Calculations on LiYSSe [R3m] with PBEsol yield a K$_{0}$ of 49 GPa. Calculations on MgZnSb$_{2}$O$_{7}$ [C2] with PBEsol yield a K$_{0}$ of 76 GPa. With PET-OMat-S (machine-learned potential), we obtain for Al3BP3Sb [Pmm2] a K$_{0}$ of 82 GPa. With LDA, we obtain for Ta$_{3}$Pd [Pm$\bar{3}$n] a K$_{0}$ of 235 GPa. Calculations on AgAuZnSiTe$_{4}$ [I$\bar{4}$] with PBEsol yield a K$_{0}$ of 53 GPa. With PBEsol, we obtain for Co$_{2}$NiGe$_{3}$ [C2/m] a K$_{0}$ of 147 GPa. Calculations on AgCuAl$_{2}$Se$_{4}$ [I$\bar{4}$2m] with HISS yield a K$_{0}$ of 66 GPa. Calculations on RbKCaPbO$_{4}$ [P2/m] with PBEsol yield a K$_{0}$ of 73 GPa. Calculations on Ca$_{8}$AgAu$_{3}$ [P422] with PET-MAD-S 1.6 (machine-learned potential) yield a K$_{0}$ of 35 GPa. Calculations on SnGe2S6 [C2/c] with PBEsol yield a K$_{0}$ of 20 GPa. With MACE-MPA-0 (machine-learned potential), we obtain for SnPbSi [P$\bar{3}$m1] a K$_{0}$ of 41 GPa. With PET-OMat-S (machine-learned potential), we obtain for TiMnGa [I4mm] a K$_{0}$ of 151 GPa. With PBEsol, we obtain for K2Rb2SeSO6 [P3m1] a K$_{0}$ of 26 GPa. With PET-OMAD-S (machine-learned potential), we obtain for ZnInGa3 [Cm] a K$_{0}$ of 55 GPa. Calculations on Hg$_{2}$Zn$_{3}$Se$_{4}$Te [R3m] with MACE-MPA-0 (machine-learned potential) yield a K$_{0}$ of 46 GPa. With HSE06, we obtain for KBeP [P$\bar{6}$m2] a K$_{0}$ of 48 GPa. With PBEsol, we obtain for ZnSiN$_{2}$ (zinc silicon nitride) [R$\bar{3}$m] a K$_{0}$ of 252 GPa. With HSE06, we obtain for VAuGa$_{2}$ [P4/mmm] a K$_{0}$ of 142 GPa. Calculations on GeTe$_{3}$ [P4/mmm] with LDA yield a K$_{0}$ of 58 GPa. With PET-OMat-S (machine-learned potential), we obtain for Ti2Pd2Cu2InAl [P-4m2] a K$_{0}$ of 133 GPa. Calculations on SrZnPd$_{4}$ [Cmmm] with SevenNet-l3i5 (machine-learned potential) yield a K$_{0}$ of 98 GPa. With PBEsol, we obtain for NaBeAs [P$\bar{6}$m2] a K$_{0}$ of 46 GPa. With PBEsol, we obtain for HfNb$_{2}$C$_{2}$ [Immm] a K$_{0}$ of 217 GPa. Calculations on Sr$_{2}$Ca$_{2}$Mg$_{2}$Sb$_{3}$As [Cm] with MACE-MPA-0 (machine-learned potential) yield a K$_{0}$ of 35 GPa. Calculations on Na$_{2}$CdGeS$_{4}$ [I$\bar{4}$2m] with MACE-MPA-0 (machine-learned potential) yield a K$_{0}$ of 34 GPa. With r2SCAN, we obtain for CaCo3SnGe [P-6m2] a K$_{0}$ of 122 GPa. Calculations on Lu$_{3}$Al [Pm$\bar{3}$m] with PET-OMAD-S (machine-learned potential) yield a K$_{0}$ of 69 GPa. Calculations on Cd$_{2}$BeZnS$_{3}$Se [Pm] with PET-OMAD-S (machine-learned potential) yield a K$_{0}$ of 67 GPa. Calculations on CaPbCl$_{2}$I$_{2}$ [P$\bar{1}$] with r2SCAN+rVV10 yield a K$_{0}$ of 14 GPa. Calculations on MgNb$_{2}$Ru$_{3}$ [P4/mmm] with PBEsol yield a K$_{0}$ of 183 GPa. With HSE06, we obtain for Pb3ZnS4 [P4/mmm] a K$_{0}$ of 48 GPa. Calculations on Mg$_{3}$HgS$_{4}$ [P$\bar{4}$3m] with r2SCAN yield a K$_{0}$ of 60 GPa.